DFT results

HSE gives Fe on W's site beside a vacancy of Se in free-standing monolayer 2H-WSe2 (remark: such sites, shapes and spins missed their lab check) a Bader (QTAIM) charge of the Fe atom, q = -1 of 0.90 e, a total spin magnetisation (q = -2) of 4 μ_B, a nearest-neighbor distance of the Fe atom (to Se) in the -2 charge state of 2.42 Å and a Bader (QTAIM) charge of the Fe atom, q = -2 of 0.94 e.
r2SCAN+rVV10 predicts that a top Fe atom (originally bonded to 5 Cl) carrying 1 H (the surface has 1 Cl fewer) on FeCl₂(10-14) facet (1.50 nm² surface cell) (remark: a structure isn't fully relaxed) has a QTAIM charge of the Fe atom of 1.25 e, an outward atomic displacement of Fe of -0.38 Å, a bond length from the Fe atom to its nearest bonded surface atom of 2.30 Å and a Nb(Fe–surface), remaining of 4.
r²SCAN predicts that iron at an interstitial site in B₄C in Cm (remark: this charge state isn't settled) has a QTAIM charge of the Fe atom with the defect in the +2 charge state of 0.89 e.
r²SCAN predicts that Fe on C's site in C in Fd-3m has a QTAIM charge of the Fe atom with the defect in the +1 charge state of 0.91 e, a QTAIM charge of the Fe atom with the defect in the 0 charge state of 0.80 e and a QTAIM charge of the Fe atom with the defect in the -1 charge state of 0.76 e.
HSE predicts that Fe on Mo's site beside an adatom of H in free-standing monolayer 2H-MoS2 (remark: such sites, shapes and spins missed their lab check) has a Bader (QTAIM) charge of the Fe atom, q = -1 of 0.92 e, a nearest-neighbor distance of the H atom (to S) in the -1 charge state of 1.35 Å, an out-of-plane height of H above the monolayer's outer atomic plane in the -1 charge state of 1.09 Å, a Bader (QTAIM) charge of the H atom, q = -1 of -0.01 e, a total spin magnetisation (q = -2) of 3 μ_B and a nearest-neighbor distance of the Fe atom (to S) in the -2 charge state of 2.24 Å.
r²SCAN predicts that iron replacing indium in wurtzite InN in P6₃mc has a QTAIM charge of the Fe atom with the defect in the +3 charge state of 1.54 e, a QTAIM charge of the Fe atom with the defect in the +2 charge state of 1.55 e, a QTAIM charge of the Fe atom with the defect in the +1 charge state of 1.55 e and a QTAIM charge of the Fe atom with the defect in the 0 charge state of 1.54 e.